Computed values

Q: What does r²SCAN + Boltzmann transport give for Pt2CuIn (P4/mmm) (remark: this method missed its lab check)?
A: The phonon-limited resistivity at 373 K (along a) is 11.3 μΩ cm, the phonon-limited resistivity at 373 K (along c) is 6.66 μΩ cm and the phonon-limited resistivity at 373 K (averaged over directions) is 9.15 μΩ cm.